First-principles data

r2SCAN+D3 predicts that amorphous As27Ge18Si11Se44 (remark: a learned potential made the glass) has a formation energy of -0.124 eV/atom.

r2SCAN+D3 predicts that As27Se22.4Te21.6Ge18Si11 glass (remark: a learned potential made the glass) has a formation energy of -0.0383 eV/atom.